Ag(111)/Pd₁₆S₇(110) stack / r2SCAN+rVV10 (remark: the work of separation and contact potential missed their lab checks) / contact potential -0.66 eV
TaN(112̄0) (P6̄2m)/Nb(110) stack / r2SCAN+rVV10 / contact potential 0.35 eV